Calculated properties

Crystal & Symmetry & Case & Functional & Remark & Result \\
\hline
AgVCl6 & P42/m & - & r2SCAN+rVV10 & - & net magnetization 0.00 Bohr magnetons per atom \\
AlLuSe3 & No. 62 & gap: HSE06, wavelength: 589, thickness: 500 & r2SCAN+rVV10 with independent particles and HSE06's gap, where absorption reaches 1 per μm & 0.31 eV above the gap & E(α = 1 μm⁻¹) 3.30 eV \\
As2O11U2 & No. 139 & without spin polarization & DFT-r2SCAN & - & theoretical lowest direct bandgap 2.46 eV \\
SrCd2TeO6 & Pc & - & DFT-HSE06 & - & theoretical energy gap 2.88 eV \\
BeO3Zn2 & No. 36 & - & DFT-PBE & - & volume 10.2 Å^3/atom \\
InTa5 & No. 123 & - & DFT-PBE & - & volume 18.8 Å^3/atom \\
Ti4MoBeTe2 & I4/mcm & - & DFT-r2SCAN & - & volume 16.8 Å^3/atom \\
LiNaO4Te & No. 13 & - & r2SCAN+rVV10 & - & volume 12.0 Å^3/atom \\